Calculated properties

Crystal  Symmetry  System  Functional  Remark  Electron effective mass m* [m0]
ScSn2TaO6  P4/mmm  -  r2SCAN meta-GGA  -  0.26
C4H8N2O2Se  P-1  -0.5% biaxial strain parallel to (010)  r2SCAN+D3(BJ)  doubtful  4.06